Computed values

At the DFT-r2SCAN level, IrGa2O6 [Pnnm] shows a lattice parameter along the a axis of 4.501 angstrom, a cell parameter along the b axis of 5.165 angstrom, a cell parameter along the c axis of 8.357 angstrom, a D_calc of 7.311 g/cm3 and an average nearest-neighbor distance ⟨d_NN⟩ of 1.933 angstrom.

According to DFT-r2SCAN, Sc3Pd2Ag [P4/mmm] has a lattice parameter along the a axis of 3.329 angstrom, a cell parameter along the c axis of 10.08 angstrom, a D_calc of 6.769 g/cm3 and an average nearest-neighbor distance ⟨d_NN⟩ of 2.872 angstrom.

At the DFT-r2SCAN level, In4GaAs3Sb2 [Imm2] shows a lattice parameter along the a axis of 3.974 angstrom, a cell parameter along the b axis of 5.839 angstrom, a cell parameter along the c axis of 20.98 angstrom, a D_calc of 6.805 g/cm3 and an average nearest-neighbor distance ⟨d_NN⟩ of 2.793 angstrom.

At the DFT-HSE06 level, ordered Cd0.6Hg0.4Se [Imm2] shows a lattice parameter along the a axis of 4.361 angstrom, a cell parameter along the b axis of 21.80 angstrom, a cell parameter along the c axis of 6.154 angstrom, a D_calc of 6.435 g/cm3 and an average nearest-neighbor distance ⟨d_NN⟩ of 2.665 angstrom.